Simulation summary

Compound & Symmetry & Theory & Softest optical mode frequency at q = 0 (negative if unstable) [cm^-1] \\
\hline
HgSn3S4 & Cmmm, #65 & LDA & 28.25 \\